* AlB2-type zirconium diboride, +3% [0001]/[11̄00] shear strain: PET-MAD-S 1.6 (machine-learned potential) lowest zone-center optical phonon frequency (negative if imaginary) 404.9 1/cm
* Lu₃HfPd₄ (Cm): r2SCAN meta-GGA lowest zone-center optical phonon frequency (negative if imaginary) 30.12 1/cm
* Ba2SeH2 (P-3m1), at 4 GPa: r2SCAN meta-GGA lowest zone-center optical phonon frequency (negative if imaginary) 79.11 1/cm, average electronic part of the relative permittivity 4.292, static refractive index n(0) averaged over directions 2.072, extraordinary minus ordinary refractive index -0.006
* CaInAlGe2 (P3m1): DFT (PBEsol) lowest zone-center optical phonon frequency (negative if imaginary) 68.62 1/cm, phonon-limited basal-plane resistivity at 300 K 41.02 uOhm cm, ρ_c (phonon-limited, 300 K) 72.70 uOhm cm, electron-phonon coupling strength λ 0.235, electron mean free path λ (300 K) 12.50 nm
* SrCd₂P₂ (P3̄m1): DFT (PBEsol) lowest zone-center optical phonon frequency (negative if imaginary) 72.34 1/cm
* ScPtPd₂ (P4/mmm), P = 15 GPa: HISS lowest zone-center optical phonon frequency (negative if imaginary) 146.9 1/cm
* RbScGeCl6 (P312), -2.25% biaxial strain in the (10-10) plane: DFT (PBEsol) lowest zone-center optical phonon frequency (negative if imaginary) 20.39 1/cm
* Ti₂PtSSe₅ (P3m1), P = 4 GPa: r²SCAN+rVV10 lowest zone-center optical phonon frequency (negative if imaginary) 37.45 1/cm